[HSE06 on r2SCAN geometries] amorphous Ga-Zn oxide (Ga:Zn = 1:1), O atom (bonded to 1 Ga and 3 Zn; 3.24 Å from the defect) at interstitial H (charge +1; as a hydroxyl; nearest metals Ga at 2.4 Å, Ga at 2.5 Å, Zn at 2.8 Å, Zn at 2.8 Å and Ga at 3.0 Å) (remark: such values missed their lab check; a learned potential made the glass; the sign means little, as η is near 1): ¹⁷O quadrupole coupling C_Q (eQV_zz/h) = -2.03 MHz
[LAK on r2SCAN geometries] amorphous multicomponent oxide with In, Ga and Zn cations in a mole ratio of 1:2:1, O atom (bonded to 3 Ga; 3.59 Å from the defect) at interstitial H (charge -1; as a hydroxyl; nearest metals Ga at 2.4 Å, Zn at 2.6 Å, In at 3.0 Å, Ga at 3.1 Å and Ga at 3.5 Å) (remark: such values missed their lab check; a learned potential made the glass; it may ionize in a larger cell; metals trap two of the electrons, and in HSE06 such forms are almost never as stable as charge +1): ¹⁷O quadrupole coupling C_Q (eQV_zz/h) = 4.05 MHz
[r²SCAN] amorphous In-Zn-O with In:Zn = 2:1, O atom (bonded to 3 In; 3.64 Å from the defect) at interstitial H (charge +1; as a hydroxyl; nearest metals Zn at 2.4 Å, In at 2.6 Å, In at 2.8 Å, In at 2.8 Å and In at 3.4 Å) (remark: such values missed their lab check; a learned potential made the glass; includes a lasting rearrangement of the glass): ¹⁷O quadrupole coupling C_Q (eQV_zz/h) = 4.64 MHz, quadrupole asymmetry parameter η = 0.70
[HSE06 on r2SCAN geometries] amorphous In-Ga-Zn oxide (In:Ga:Zn = 1:4:1), O atom (bonded to 2 In and 2 Ga; 3.69 Å from the defect) at interstitial H (charge -1; as a hydroxyl; nearest metals Ga at 2.2 Å, Ga at 2.7 Å, Ga at 2.7 Å, Ga at 2.8 Å and In at 3.0 Å) (remark: such values missed their lab check; a learned potential made the glass; metals trap two of the electrons, and in HSE06 such forms are almost never as stable as charge +1; includes a lasting rearrangement of the glass): ¹⁷O quadrupole coupling C_Q (eQV_zz/h) = 4.44 MHz
[LAK on r2SCAN geometries] amorphous In-Ga oxide (In:Ga = 2:1), O atom (bonded to 2 In and 1 Ga at 1.90 to 2.22 Å), defect-free, quenched sample 8 (remark: such values missed their lab check; a learned potential made the glass): ¹⁷O quadrupole coupling C_Q (eQV_zz/h) = 2.62 MHz
[LAK on r2SCAN geometries] amorphous multicomponent oxide with In, Ga and Zn cations in a mole ratio of 2:1:3, O atom (bonded to 1 In, 1 Ga and 1 Zn at 1.80 to 2.09 Å), undefected host, quenched structure no. 5 (remark: such values missed their lab check; a learned potential made the glass): ¹⁷O quadrupole coupling C_Q (eQV_zz/h) = 4.58 MHz
[r2SCAN with semicore states] amorphous In-Ga-Zn oxide (In:Ga:Zn = 2:3:1), O atom (bonded to 2 In and 2 Zn at 1.90 to 2.23 Å), defect-free, quenched sample 3 (remark: such values missed their lab check; a learned potential made the glass): ¹⁷O quadrupole coupling C_Q (eQV_zz/h) = 1.35 MHz
[LAK on r2SCAN geometries] amorphous In-Ga-Zn oxide (In:Ga:Zn = 3:1:1), O atom (bonded to 2 In and 1 Ga; 2.63 Å from the defect) at an O vacancy holding two H (charge 0; as two H on metals; the missing O was bonded to 3 In and 1 Zn; nearest metals In at 2.1 Å, In at 2.1 Å, Zn at 2.3 Å, In at 2.5 Å and Zn at 2.9 Å) (remark: such values missed their lab check; a learned potential made the glass; the sign means little, as η is near 1): ¹⁷O quadrupole coupling C_Q (eQV_zz/h) = 4.16 MHz
[HSE06 on r2SCAN geometries] amorphous In-Ga-Zn oxide (In:Ga:Zn = 4:2:3), O atom (bonded to 2 In and 1 Ga; 3.14 Å from the defect) at an O vacancy with one H 3.7 Å away (charge -1; as H on metal; the missing O was bonded to 1 In, 1 Ga and 2 Zn; the metals nearest to the vacant site are Zn at 1.6 Å, In at 2.0 Å, In at 2.2 Å, Zn at 2.3 Å and Ga at 3.0 Å) (remark: such values missed their lab check; a learned potential made the glass; it may ionize in a larger cell; metals trap two of the electrons, and in HSE06 such forms are almost never as stable as charge +1): ¹⁷O quadrupole coupling C_Q (eQV_zz/h) = 6.07 MHz
[r2SCAN with semicore states] amorphous multicomponent oxide with In, Ga and Zn cations in a mole ratio of 3:2:1, O atom (bonded to 1 In and 2 Ga at 1.85 to 2.20 Å), undefected host, quenched structure no. 6 (remark: such values missed their lab check; a learned potential made the glass): ¹⁷O quadrupole coupling C_Q (eQV_zz/h) = 5.51 MHz
[LAK on r2SCAN geometries] am-InGaZnO₄, O atom (neighbours In at 2.07 Å (which has 5 O), Zn at 2.08 Å (4 O), In at 2.12 Å (5 O); 2.0 Å from the defect) at an O vacancy with one H 3.5 Å away (charge -1; as H on metal; the missing O was bonded to 3 In and 1 Zn; the metals nearest to the vacant site are Zn at 1.5 Å, Zn at 1.7 Å, Zn at 1.8 Å, Zn at 2.4 Å and Zn at 3.2 Å) (remark: such values missed their lab check; a learned potential made the glass; metals trap two of the electrons, and in HSE06 such forms are almost never as stable as charge +1; includes a lasting rearrangement of the glass; the sign means little, as η is near 1): ¹⁷O quadrupole coupling C_Q (eQV_zz/h) = -2.17 MHz, quadrupole asymmetry parameter η = 0.83
[LAK on r2SCAN geometries] amorphous In-Ga-O with In:Ga = 1:2, O atom (bonded to 1 In and 3 Ga; 2.88 Å from the defect) at an O vacancy (charge 0; the missing O was bonded to 2 In and 1 Ga; nearest metals In at 1.6 Å, Ga at 1.8 Å, In at 2.7 Å, Ga at 3.0 Å and Ga at 3.3 Å) (remark: such values missed their lab check; a learned potential made the glass): ¹⁷O quadrupole coupling C_Q (eQV_zz/h) = 2.19 MHz
[HSE06 on r2SCAN geometries] amorphous In-Ga-O with In:Ga = 1:1, O atom (bonded to 2 In and 1 Ga; 3.65 Å from the defect) at interstitial H (charge -1; as a hydroxyl; nearest metals Ga at 2.5 Å, In at 2.5 Å, In at 2.7 Å, In at 2.7 Å and In at 2.8 Å) (remark: such values missed their lab check; a learned potential made the glass; it may ionize in a larger cell; metals trap two of the electrons, and in HSE06 such forms are almost never as stable as charge +1; includes a lasting rearrangement of the glass): ¹⁷O quadrupole coupling C_Q (eQV_zz/h) = 3.12 MHz
[r²SCAN] amorphous In-Ga-O with In:Ga = 1:5, O atom (bonded to 1 In and 2 Ga; 2.69 Å from the defect) at an O vacancy holding one H (charge +1; as H on metal; the missing O was bonded to 3 Ga; nearest metals Ga at 1.9 Å, Ga at 2.2 Å, Ga at 2.5 Å, Ga at 3.4 Å and Ga at 3.4 Å) (remark: such values missed their lab check; a learned potential made the glass; includes a lasting rearrangement of the glass): ¹⁷O quadrupole coupling C_Q (eQV_zz/h) = 3.53 MHz, quadrupole asymmetry parameter η = 0.78
[LAK on r2SCAN geometries] amorphous multicomponent oxide with In, Ga and Zn cations in a mole ratio of 5:1:3, O atom (bonded to 2 In, 1 Ga and 1 Zn; to 1 In, 1 Ga and 1 Zn without the defect; 3.27 Å from the defect) at an O vacancy (charge 0; the missing O was bonded to 2 In and 2 Zn; nearest metals Zn at 1.6 Å, Zn at 1.7 Å, In at 2.0 Å, In at 2.3 Å and Ga at 3.3 Å) (remark: such values missed their lab check; a learned potential made the glass; the structure isn't a minimum in HSE06; the sign means little, as η is near 1): ¹⁷O quadrupole coupling C_Q (eQV_zz/h) = 2.55 MHz
[HSE06 on r2SCAN geometries] amorphous Ga-Zn oxide (Ga:Zn = 2:1), O atom (bonded to 3 Ga; 3.71 Å from the defect) at interstitial H (charge +1; as a hydroxyl; nearest metals Ga at 2.3 Å, Ga at 2.5 Å, Ga at 2.5 Å, Ga at 2.7 Å and Zn at 2.8 Å) (remark: such values missed their lab check; a learned potential made the glass; includes a lasting rearrangement of the glass): ¹⁷O quadrupole coupling C_Q (eQV_zz/h) = 5.47 MHz
[r²SCAN] amorphous In-Ga-Zn oxide (In:Ga:Zn = 3:1:2), O atom (bonded to 2 In and 1 Ga; 3.34 Å from the defect) at an O vacancy holding one H (charge -1; as H on metal; the missing O was bonded to 1 In and 2 Zn; nearest metals Zn at 1.8 Å, In at 1.9 Å, Zn at 1.9 Å, In at 3.1 Å and Ga at 3.5 Å) (remark: such values missed their lab check; a learned potential made the glass; it may ionize in a larger cell; metals trap two of the electrons, and in HSE06 such forms are almost never as stable as charge +1): ¹⁷O quadrupole coupling C_Q (eQV_zz/h) = 4.55 MHz, quadrupole asymmetry parameter η = 0.24
[r²SCAN] amorphous In2O3, O atom (bonded to 4 In; 3.92 Å from the defect) at interstitial H (charge -1; as a hydroxyl; nearest metals In at 2.5 Å, In at 2.6 Å, In at 2.6 Å, In at 2.7 Å and In at 3.0 Å) (remark: such values missed their lab check; a learned potential made the glass; it may ionize in a larger cell; metals trap two of the electrons, and in HSE06 such forms are almost never as stable as charge +1; includes a lasting rearrangement of the glass): ¹⁷O quadrupole coupling C_Q (eQV_zz/h) = 1.71 MHz, quadrupole asymmetry parameter η = 0.67
[HSE06 on r2SCAN geometries] amorphous In-Zn-O with In:Zn = 1:1, O atom (bonded to 2 In and 2 Zn; 2.88 Å from the defect) at interstitial H (charge -1; as H on metal; nearest metals Zn at 1.7 Å, In at 1.9 Å, Zn at 2.9 Å, Zn at 3.3 Å and Zn at 3.4 Å) (remark: such values missed their lab check; a learned potential made the glass; usually not the lowest form at this charge; includes a lasting rearrangement of the glass): ¹⁷O quadrupole coupling C_Q (eQV_zz/h) = -2.32 MHz
[HSE06 on r2SCAN geometries] amorphous In-Zn oxide (In:Zn = 1:2), O atom (bonded to 2 In and 2 Zn; to 3 In and 1 Zn without the defect; 2.94 Å from the defect) at an O vacancy (charge +2; the missing O was bonded to 2 In and 2 Zn; nearest metals In at 2.4 Å, In at 2.4 Å, Zn at 2.5 Å, Zn at 2.5 Å and Zn at 2.8 Å) (remark: such values missed their lab check; a learned potential made the glass; includes a lasting rearrangement of the glass): ¹⁷O quadrupole coupling C_Q (eQV_zz/h) = -1.66 MHz
[LAK on r2SCAN geometries] amorphous multicomponent oxide with In, Ga and Zn cations in a mole ratio of 1:1:2, O atom (bonded to 1 In, 1 Ga and 2 Zn at 1.83 to 2.36 Å), undefected host, quenched structure no. 8 (remark: such values missed their lab check; a learned potential made the glass): ¹⁷O quadrupole coupling C_Q (eQV_zz/h) = -1.83 MHz
[HSE06 on r2SCAN geometries] amorphous In-Ga-Zn oxide (In:Ga:Zn = 1:3:6), O atom (bonded to 1 In, 1 Ga and 2 Zn; 2.97 Å from the defect) at an O vacancy with one H 2.3 Å away (charge -1; as H on metal; the missing O was bonded to 1 Ga and 3 Zn; the metals nearest to the vacant site are Ga at 1.5 Å, Zn at 1.7 Å, Zn at 1.7 Å, Zn at 2.6 Å and In at 3.4 Å) (remark: such values missed their lab check; a learned potential made the glass; metals trap two of the electrons, and in HSE06 such forms are almost never as stable as charge +1): ¹⁷O quadrupole coupling C_Q (eQV_zz/h) = -3.26 MHz
[HSE06 on r2SCAN geometries] amorphous Ga-Zn-O with Ga:Zn = 1:2, O atom (bonded to 1 Ga and 3 Zn; 2.75 Å from the defect) at an O vacancy holding two H (charge 0; as two H on metals; the missing O was bonded to 2 Ga and 1 Zn; nearest metals Zn at 1.7 Å, Ga at 2.3 Å, Ga at 2.3 Å, Zn at 3.4 Å and Ga at 3.4 Å) (remark: such values missed their lab check; a learned potential made the glass): ¹⁷O quadrupole coupling C_Q (eQV_zz/h) = 3.26 MHz
[HSE06 on r2SCAN geometries] amorphous multicomponent oxide with In, Ga and Zn cations in a mole ratio of 4:1:1, O atom (bonded to 2 In and 1 Ga; 3.02 Å from the defect) at interstitial H (charge -1; as H on metal; nearest metals Zn at 1.7 Å, In at 1.9 Å, In at 3.1 Å, Zn at 3.2 Å and In at 3.2 Å) (remark: such values missed their lab check; a learned potential made the glass; usually not the lowest form at this charge): ¹⁷O quadrupole coupling C_Q (eQV_zz/h) = 5.76 MHz
[LAK on r2SCAN geometries] amorphous In-Zn oxide (In:Zn = 1:3), O atom (bonded to 2 In and 2 Zn at 1.96 to 2.26 Å), defect-free, quenched sample 5 (remark: such values missed their lab check; a learned potential made the glass; the sign means little, as η is near 1): ¹⁷O quadrupole coupling C_Q (eQV_zz/h) = 2.56 MHz
[HSE06 on r2SCAN geometries] amorphous Ga-Zn-O with Ga:Zn = 5:1, O atom (bonded to 2 Ga and 1 Zn; 3.92 Å from the defect) at interstitial H (charge -1; as H on metal; nearest metals Ga at 1.7 Å, Ga at 1.9 Å, Ga at 2.7 Å, Ga at 3.3 Å and Ga at 3.4 Å) (remark: such values missed their lab check; a learned potential made the glass; usually not the lowest form at this charge): ¹⁷O quadrupole coupling C_Q (eQV_zz/h) = 5.88 MHz
[HSE06 on r2SCAN geometries] amorphous Ga2O3, O atom (bonded to 3 Ga; 2.56 Å from the defect) at an O vacancy holding two H (charge +2; as one H on metal and a hydroxyl; the missing O was bonded to 3 Ga; nearest metals Ga at 1.9 Å, Ga at 2.3 Å, Ga at 2.5 Å, Ga at 2.7 Å and Ga at 2.9 Å) (remark: such values missed their lab check; a learned potential made the glass): ¹⁷O quadrupole coupling C_Q (eQV_zz/h) = 5.42 MHz
[LAK on r2SCAN geometries] amorphous multicomponent oxide with In, Ga and Zn cations in a mole ratio of 10:1:1, O atom (bonded to 4 In; to 3 In without the defect; 3.57 Å from the defect) at an O vacancy holding one H (charge -1; as H on metal; the missing O was bonded to 2 In and 1 Ga; nearest metals In at 1.6 Å, In at 2.1 Å, Ga at 2.4 Å, Zn at 3.6 Å and In at 3.9 Å) (remark: such values missed their lab check; a learned potential made the glass; it may ionize in a larger cell; metals trap two of the electrons, and in HSE06 such forms are almost never as stable as charge +1): ¹⁷O quadrupole coupling C_Q (eQV_zz/h) = 2.21 MHz
[LAK on r2SCAN geometries] amorphous multicomponent oxide with In, Ga and Zn cations in a mole ratio of 2:1:2, O atom (bonded to 2 In, 1 Ga and 1 Zn; 2.76 Å from the defect) at an O vacancy holding two H (charge +2; as one H on metal and a hydroxyl; the missing O was bonded to 1 In, 1 Ga and 1 Zn; nearest metals Ga at 1.7 Å, In at 2.3 Å, Zn at 2.4 Å, In at 3.3 Å and Zn at 3.4 Å) (remark: such values missed their lab check; a learned potential made the glass): ¹⁷O quadrupole coupling C_Q (eQV_zz/h) = 4.18 MHz
[LAK on r2SCAN geometries] amorphous multicomponent oxide with In, Ga and Zn cations in a mole ratio of 5:1:6, O atom (bonded to 1 In, 1 Ga and 1 Zn at 1.80 to 2.08 Å), undefected host, quenched structure no. 5 (remark: such values missed their lab check; a learned potential made the glass): ¹⁷O quadrupole coupling C_Q (eQV_zz/h) = 4.38 MHz
[r2SCAN with semicore states] amorphous In-Zn-O with In:Zn = 1:5, O atom (bonded to 1 In and 3 Zn at 1.96 to 2.16 Å), undefected host, quenched structure no. 4 (remark: such values missed their lab check; a learned potential made the glass): ¹⁷O quadrupole coupling C_Q (eQV_zz/h) = -3.21 MHz
[LAK on r2SCAN geometries] amorphous In-Zn-O with In:Zn = 5:1, O atom (bonded to 3 In and 1 Zn; to 4 In without the defect; 3.19 Å from the defect) at an O vacancy holding two H (charge 0; as two H on metals; the missing O was bonded to 3 In; nearest metals In at 1.8 Å, In at 2.3 Å, In at 2.4 Å, In at 3.1 Å and In at 3.3 Å) (remark: such values missed their lab check; a learned potential made the glass): ¹⁷O quadrupole coupling C_Q (eQV_zz/h) = 1.72 MHz